Calculated properties

- Sn2AuCu2Ag (010) (space group #63), 6.3 Å thick: DFT-r2SCAN work function 4.25 eV
- In2Mg2Ca3, film with its surfaces parallel to the (001) planes, ≈10-Å-thick layer, indices in the ordered crystal's lattice basis: vdW-DF2 work function 2.94 eV
- Zn3PtCa (110) (space group #63), 20.5 Å thick: r2SCAN+SOC work function 3.97 eV
- Al8Au (001) (space group #139), 6.0 Å thick: DFT (LDA) work function 4.68 eV
- In5Ag (010) (space group #65), 13.1 Å thick: DFT-HSE06 work function 4.20 eV
- PtRuHfSi2 (100) (space group #119), 5.9 Å thick: DFT-HSE06 work function 4.70 eV
- Zr8Au (space group I4/mmm), (101) surface, 11.6 Å film: HISS work function 3.50 eV
- BiZrHf (010) (space group #62), 7.8 Å thick: DFT-HSE06 work function 3.51 eV
- ThAu2In, (110) film, about 12 Å thick: DFT-HSE06 work function 4.01 eV
- ordered WS1.5Te0.5, tantalum incorporated on the tungsten sublattice (Ta_W) (next to 5 S and 1 Te) in a sheet, 1 of 12 replaced: r2SCAN+rVV10 (remark: doubtful) work function 5.89 eV
- PdSr3Ba2 (010) (space group #71), 11.9 Å thick: HSE12 work function 2.46 eV
- TaFe4Al3 (space group P4/mmm), (110) surface, 6.2 Å film: DFT-r2SCAN work function 4.72 eV
- V8N (100) (space group #136), 4.3 Å thick: DFT-PBEsol work function 4.65 eV
- CuZr8 (001) (space group #139), 8.4 Å thick: DFT-r2SCAN work function 3.56 eV
- NiFeSe4 (space group #12), free-standing 2D crystal, 2-layer: r2SCAN+rVV10 work function 5.30 eV
- AgAuSb (110) (space group #216), 13.6 Å thick: optB88-vdW work function 4.89 eV
- Al2Sc2La (100) (space group #127), 17.0 Å thick: GAM work function 3.81 eV
- Al2In3Ti3 (10-10) (space group #189), 12.8 Å thick: DFT-r2SCAN work function 3.93 eV
- YPt2In, (010) film, about 9 Å thick (on the ordered crystal's own axes): DFT-r2SCAN work function 4.17 eV
- AgAuSc (110) (space group #107), 12.4 Å thick: DFT-PBEsol work function 4.22 eV
- Al2NiRh, film with its surfaces parallel to the (110) planes, ~12 Å thick, outermost Al replaced by Ti: DFT-HSE06 work function 4.53 eV
- Pd3Pt4 (010) (space group #71), 9.8 Å thick: DFT-r2SCAN work function 5.48 eV
- FeSc3C4 (010) (space group #71), 4.3 Å thick: DFT-PBEsol work function 3.57 eV
- Mo2VTiN4 (11-20) (space group #156), 5.6 Å thick: r2SCAN+SOC work function 3.80 eV